glassy InGaZnO4, O atom (bonded to 2 Ga and 1 Zn; 2.92 Å from the defect) at an O vacancy holding two H (charge 0; as two H on metals; the missing O was bonded to 2 Ga and 1 Zn; nearest metals Ga at 1.7 Å, Ga at 1.9 Å, Zn at 2.0 Å, Zn at 3.8 Å and In at 3.9 Å) by DFT (r2SCAN) (remark: not checked against measurements; a learned potential made the glass; with the core hole its sign may differ) → initial-state O 1s binding-energy shift (relative to its element's mean in the defect-free film) 0.28 eV, initial-state O 1s binding-energy shift (relative to the same atom without the defect) -0.03 eV